DFT results

1. MeSO3H adsorbed on hydroxylated monoclinic ZrO2(-111), with 4.5 bridging OH per nm², not dissociated, surface concentration 0.75E14 cm-2: r²SCAN+rVV10 (remark: at best metastable, as a reacted form is lower in r2SCAN+rVV10; a bond of the surface opens) shortest bond from adsorbate O to surface Zr 2.27 Å, H-bond distance (shortest), adsorbate O-H donor, H···O acceptor 1.37 Å, largest change in d(O–H) from the free to the adsorbed molecule 0.116 Å, largest change in d(S–O) from the free to the adsorbed molecule -0.066 Å, largest change in d(S–C) from the free to the adsorbed molecule -0.020 Å